First-principles data

* NaCl in No. 194: DFT (PBEsol) ω_max(Γ) of the simulation cell 203.6 cm⁻¹
* Cs2Pd3Se4 in No. 69: DFT (PBEsol) ω_max(Γ) of the simulation cell 253.9 cm⁻¹